Computed values

DFT (r2SCAN) run on ThCr2Si2-type BaRh2As2 (space group I4/mmm), (101) surface, 3.8 Å film (remark: doubtful: it includes the strain energy of another functional's geometry) finished: surface energy = 1.01 J/m²